Calculated properties

| Formula | Symmetry | System | Theory | Remark | Result |
|---|---|---|---|---|---|
| gas-phase DI process e⁻ + AsH₂(NH₂) → 2e⁻ + AsH₂⁺ + NH₂ | - | - | CCSD(T)//ωB97X-D3(BJ) | not checked against measurements | 0 K thermochemical threshold energy 12.03 eV |
| rutile TiO2 with 1 Al for Ti and 1 Ta for Ti in 8 formula units | - | lowest arrangement found, (110) film clamped to the lattice of IrO2, space group Cm, the ideal rutile cell's axes a ≤ b | PBEsol on r2SCAN+rVV10 geometries | this method missed its lab check; for one orientation of the dopants | clamped-ion permittivity ε_∞,a 6.64; bb component of the electronic dielectric tensor 6.64; optical dielectric constant along the c axis 7.20 |
| porous OSG (SiCOH) network of composition Si₂₇C₁₈O₄₅H₅₄ with three Si atoms for every two methyl groups | - | reaction Si-O + HCl → Si-Cl + H-O of one molecule with one Si-O bond, one bond selected for low E_TS, r = 1.64 Å, θ(Si–O–Si) = 133°, nearest neighbors of attacked Si: 3 O and 1 C, of leaving O: 2 Si | r2SCAN on r2SCAN+rVV10 geometries | the same calculation in r2SCAN+rVV10 missed its lab check on reaction energies; the glass is a bond-switching model | reaction energy relative to the gas-phase molecule and the pristine glass (negative = exothermic) 0.24 eV |
| baddeleyite-type HfO₂ | - | Au_{Hf} defect, total magnetization (μB): 0 for q = +1, 1 for q = 0, metastable minimum for q = 0 | DD-r2SCAN | one charge is never the lowest (negative U); from an extrapolated curve; such barriers missed their lab check, and real ones can be far lower | classical barrier for electron capture at charge state +1 (configuration-coordinate diagram) 2.38 eV |
| CH₃NH₂* dissociation into CH₃NH* and H* on the Si-terminated C49-TiSi₂(021) surface (a < c < b) | - | - | optB88-vdW//rev-vdW-DF2 | the same calculation in rev-vdW-DF2 missed its lab check | forward activation barrier from the adsorbed reactant 0.63 eV; energy of the activated complex relative to the reactant in the gas phase -0.37 eV |
| amorphous indium zinc oxide with an atomic In:Zn ratio of 1:3 | - | In atom (bonded to 5 O at 2.07 to 2.22 Å), melt-quench model no. 1, without defects | r2SCAN with semicore states | such values missed their lab check, which had only other elements; a learned potential made the glass | C_Q(¹¹⁵In) -170 MHz |
| gaseous Ir(O)H2⁺ | - | triplet, cation of: dihydridooxoiridium | B2GP-PLYP-D3(BJ)//ωB97X-D3(BJ) | the singlet is spin-contaminated, so the true gap is probably about twice this | singlet–triplet electronic energy gap (E_S − E_T) 0.26 eV |
| the reaction MoNF2* → MoNF* + F* on Mo/N-terminated β-Mo2N(001) | - | - | r2SCAN+rVV10//rev-vdW-DF2 | this method puts whole depositions too far uphill | energy of reaction with all species adsorbed separately 0.03 eV |
| beta-Si3N4 | P63/m | Ti on Si's site, charge -1, spin 1/2, about Cs symmetry | hybrid DFT (HSE06) | - | sum of N atomic spin populations 0.10 electrons; sum of Si atomic spin populations 0.06 electrons; sum of Ti atomic spin populations 0.84 electrons |
| the gas-phase ion-pair formation e⁻ + W(CF3)F5 → W(CF3)F4⁺ (rearranged) + F⁻ + e⁻ | - | - | r2SCAN-D4//ωB97X-D3(BJ) | not checked against measurements | 0 K thermochemical threshold energy 10.10 eV |
| gas-phase dissociative ionization e⁻ + BF3(PMe3) → BF2(PMe3)⁺ + F + 2 e⁻ | - | - | ωB97M-V//ωB97X-D3(BJ) | not checked against measurements | 0 K thermochemical threshold energy 11.76 eV |
| diffusion of the Si self-interstitial along the coincidence interface of B20 CoSi(001) with Ta-terminated WC-type TaN(0001) | - | 8:21 coincidence cell, rotation angle 0°, TaN strained by -0.5% and -1.5% | DFT (r2SCAN) | this method missed its lab check; an idealized interface; a path might leave an antisite behind; the host has moments that may be an artifact; not relaxed in its magnetic state; the defect's lowest form includes an antisite, and might come apart; the interface was relaxed in a higher electronic state | lowest activation energy for migration along the boundary minus that in the bulk 1.47 eV; migration barrier in the easiest direction minus the bulk's, plus the segregation energy -2.92 eV |
| silicon (100)-(2×1) whose dimers each hold one OH and one hydrogen, with all OH on the same side of the row | - | A = 1.18 nm² per surface cell | HSE06//r2SCAN+rVV10 | - | E_HOMO of the slab's top half (vs. vacuum level) -5.19 eV; E_CBM − E_vac for the slab's top half -3.41 eV |
| gaseous SnOBr | - | name: bromooxotin | ωB97X-D3(BJ) | - | Sn–O distance 1.981 Å; Sn–Br distance 2.487 Å; Br-Sn-O bond angle 93 deg |
| exchange reaction SiH(CH₃)₃(g) + Zn(C₂H₅)₂(g) → Si(CH₂CH₃)(CH₃)₃(g) + ZnH(C₂H₅)(g) | - | - | r2SCAN-D4//ωB97X-D3(BJ) | not checked against measurements | activation enthalpy at 298 K relative to the separated reactants on the singlet surface 125.8 kJ mol⁻¹ |
| amorphous Ga₂O₃ | - | Ga atom (neighbours O at 1.78, 1.84, 1.85 and 1.86 Å; nearest metal Ga at 2.80 Å; 2.35 Å from the defect) at an O vacancy (charge +2; the missing O was bonded to 3 Ga; nearest metals Ga at 2.2 Å, Ga at 2.4 Å, Ga at 2.7 Å, Ga at 3.4 Å and Ga at 3.5 Å) | LAK on r2SCAN geometries | such values missed their lab check; a learned potential made the glass; the sign means little, as η is near 1 | ⁷¹Ga C_Q 18.7 MHz; electric-field-gradient (EFG) asymmetry η 0.90 |
| gas-phase ion-pair dissociation e⁻ + GaO(OH) → Ga(OH)⁺ + O⁻ + e⁻ | - | - | ωB97M-V//ωB97X-D3(BJ) | not checked against measurements; unsure, as CCSD(T) disagrees | 0 K thermochemical threshold energy 11.19 eV |
| reaction Al(N(CH3)2)3I* → Al(N(CH3)2)2I* + N(CH3)2* on Al-terminated θ-CuAl2(001) | - | - | optB88-vdW//rev-vdW-DF2 | this method puts whole depositions too far uphill | energy of reaction with all species adsorbed separately -0.11 eV |
| bare TiN(100) surface | - | reaction [C2H3O2]* + WF6 → F* + [C2H3O2]WF5* at a full inhibitor layer of acetic acid (bound by AcOH → C2H3O2* + ½ H2; 5.6 per nm²), slab cell with a surface area of 1.78 nm² | r2SCAN+rVV10 | an unconfirmed saddle | transition-state Bader charge of the reacting Ti atom 2.06 e; transition-state Bader charge of the reacting O atom -1.23 e; transition-state Bader charge of the reacting W atom 3.18 e; transition-state Bader charge of the reacting F atom -0.70 e |
| Al | No. 225 | F interstitial at the (111) coherent twin boundary, relative to the most stable bulk site | r2SCAN (VASP) | not checked against measurements | site energy at 0.0 Å from the fault center with 3 Al neighbors 0.169 eV; site energy at 1.7 Å from the fault center with 4 Al neighbors -0.024 eV; site energy at 2.9 Å from the fault center with 4 Al neighbors -0.012 eV; site energy at 4.1 Å from the fault center with 4 Al neighbors -0.018 eV |
| m-phase Hf₀.₅Zr₀.₅O₂ (P21/c) with a germanium content of 6.25% of all cations | - | film constrained in plane to the (001) net of the polar phase, biaxially strained by +1%, own lowest-energy orientation, alloy modeled by one Hf₁₅Zr₁₅Ge₂O₆₄ SQS | DFT (PBEsol) | not checked against measurements | shortest edge length of the pseudo-cubic unit cell 5.064 Å; intermediate-length cell edge in the pseudocubic setting 5.136 Å; longest pseudocubic axis 5.320 Å |
| Al substituting for Hf at the 180° domain wall on (010) in ferroelectric orthorhombic (Pca2_1) Hf₀.₅Zr₀.₅O₂ | - | Pbca-type DW (tetragonal-mode reversal, no polar-layer shift), alternating (001) cation planes, charge state -1, defect site (0, 0, 0) of the nonpolar parent, 53 Å² of DW per defect, DW migration with O crossing the cation plane | r2SCAN+rVV10 | not checked against measurements | pristine-wall migration barrier for the same area of wall 0.743 eV |
| H interstitial close to the Si(001)/Si₃N₄ interface | - | Δz = 0.5 Å into Si from interface 1, 1 N bonded in the +1 state, 2 Si in the -1 state | TASK | one site in one model; the same calculation in HSE06 missed its lab check | +1/-1 trap level above the silicon valence band edge 0.86 eV |
| isolated system of one neutral xenon atom and one neutral cesium atom | - | lowest-energy electronic solution found, vs. two non-interacting atoms | scalar-relativistic PBE0 | not checked against measurements | potential energy of interaction with the atoms 2.4 Å apart 5.242 eV; potential energy of interaction with the atoms 2.6 Å apart 2.902 eV; potential energy of interaction with the atoms 2.8 Å apart 1.592 eV; potential energy of interaction with the atoms 3 Å apart 0.867 eV; potential energy of interaction with the atoms 3.25 Å apart 0.407 eV; potential energy of interaction with the atoms 3.5 Å apart 0.195 eV |
| O dangling bond (backed by one Ge) near the interface of GeO2 on Ge(001) | - | 5.0 Å into the amorphous GeO2 from interface 2, total charge 0, reaction: O-H + H′2 → O-H′ + HH′ | r2SCAN + transition-state theory with a kT/h prefactor | one path at one site in one model; not checked against measurements | log10 of the zero-point-energy-corrected forward reaction frequency in Hz (s⁻¹) at 125 °C -22.0; log10 of the zero-point-energy-corrected forward reaction frequency in Hz (s⁻¹) at 400 °C -7.5; base-10 logarithm of the reverse rate constant (s⁻¹) including zero-point energy at 125 °C -22.0; base-10 logarithm of the reverse rate constant (s⁻¹) including zero-point energy at 400 °C -7.5 |
| Pca2_1 HfO₂:(Y,Sc) with 6.25% Y and 6.25% Sc on the cation sublattice and 3.12% charge-compensating V_O on the O sublattice | - | unstressed, a single quasi-random Hf₂₈Y₂Sc₂O₆₂ supercell, uniform P reversal in which polar and spacer layers trade places | r2SCAN+rVV10 | - | transition-state cell volume normalised by the number of cation sites 33.35 Å^3; calculated E_g (at the transition state) 4.6 eV |
| isolated system of one neutral krypton atom and one neutral tungsten atom | - | lowest state found, a positive value means W is the positive end of the dipole | scalar-relativistic r2SCAN | - | electric dipole moment μ(r = 0.8 Å) -2.37 D; electric dipole moment μ(r = 0.9 Å) -1.60 D; electric dipole moment μ(r = 1 Å) -0.96 D; electric dipole moment μ(r = 1.1 Å) -1.38 D; electric dipole moment μ(r = 1.2 Å) -0.97 D; electric dipole moment μ(r = 1.3 Å) -0.75 D |
| HfO₂ in the orthorhombic Pbcn structure with 3.12% Ba on the cation sublattice and 1.56% charge-compensating vacancies on the O sublattice | - | film constrained in plane to the (001) net of the polar phase, biaxially strained by -2%, own lowest-energy orientation, alloy modeled by one Hf₃₁BaO₆₃ SQS | DFT (r2SCAN) | not checked against measurements | shortest edge length of the pseudo-cubic unit cell 4.932 Å; intermediate-length cell edge in the pseudocubic setting 5.164 Å; longest pseudocubic axis 5.757 Å |
| gas-phase oxidative-addition pathway from Ni(CO)₃ + HI to NiHI(CO)₃ | - | - | ωB97X-D3(BJ) | the path may end in a higher isomer of the product | distance in the product between the formerly bonded I and H atoms 3.96 Å; product Mayer bond order for the broken iodine–hydrogen bond 0.08; r_Ni–I (new bond, product geometry) 2.52 Å; Mayer bond order of the new Ni-I bond in the product 0.82; r_Ni–H (new bond, product geometry) 1.44 Å; Mayer bond order of the new Ni-H bond in the product 0.77 |
| second transition state in the aqueous cleavage of the Si-H bond of Si(SiH3)3-H (a cluster model of silicon) by NH2O⁻ | - | 3 further explicit waters, etchant at 1 mol/L, associative path; at this point: Si-H breaks and H transfer | B3LYP-D4/C-PCM | - | distance between the central Si and the leaving H 2.222 Å; imaginary frequency magnitude 448 1/cm |
| an extra Zn atom in porous organosilicate glass (SiCOH) with two methyl groups to three Si | - | charge +1, mean over cells' lowest sites | DFT (r2SCAN) | this method missed its lab check; the glass is a bond-switching model | minimum interatomic distance to Zn 2.19 Å |
| amorphous InGaZnO4 | - | In atom (neighbours O at 2.07, 2.07, 2.10, 2.12 and 2.48 Å; nearest metal In at 2.98 Å; 2.34 Å from the defect) at interstitial H (charge +1; as a hydroxyl; nearest metals In at 2.3 Å, Ga at 2.4 Å, In at 2.5 Å, Ga at 2.6 Å and Ga at 2.9 Å) | HSE06 on r2SCAN geometries | such values missed their lab check, which had only other elements; a learned potential made the glass | C_Q(¹¹⁵In) -258 MHz; electric-field-gradient (EFG) asymmetry η 0.37 |